GaN, fluorine–cadmium complex (F_N–Cd_Ga), Cs-symmetric defect, net charge +1
functional: r2SCAN
⟨d(F–Ga)⟩ over 3 Ga neighbors of the defect F: 2.130 angstrom
net μ_spin: 0 μ_B